Computed values

1. (100) V$_{2}$MoO$_{6}$ surface (P4$_{2}$/mnm), 4.7 Å thick film: PBEsol+DMFT max. long-lived d moment (PM state) 0.717 μ_B, maximum short-time (τ = 0) d-shell moment 1.673 μ_B